Calculated properties

DFT-r2SCAN predicts that OsWV2 (space group Fm-3m) has an absorptive part of the interband relative permittivity at 0.5 eV of 226, an absorptive part of the interband relative permittivity at 0.75 eV of 89, an absorptive part of the interband relative permittivity at 1 eV of 49, an absorptive part of the interband relative permittivity at 1.25 eV of 37, an absorptive part of the interband relative permittivity at 1.5 eV of 33 and an absorptive part of the interband relative permittivity at 2 eV of 29.

DFT-r2SCAN gives VYS3 (space group Pnma) an Y 4d PDOS per atom integrated over occupied states of 1.8, a V 3d PDOS per atom integrated over occupied states of 3.6, a DOS-weighted average of E − E_VBM over occupied V 3d states of -2.03 eV, a S 3p PDOS per atom integrated over occupied states of 4.7 and a DOS-weighted average of E − E_VBM over occupied S 3p states of -3.11 eV.

DFT-HSE06 gives KMn6P7O24 (space group P21/m) a calculated direct band gap of 5.41 eV.

r²SCAN+U shifted to the HSE06 gap predicts that Li2ZnCoF6 (space group R3) has a zero-frequency electronic refractive index of 1.48, an electronic dielectric constant of 2.20, a n at 589 nm of 1.49, a long-wavelength birefringence of 0.007, a birefringence at a wavelength of 589 nm of 0.007 and an Abbe number (νd) of 82.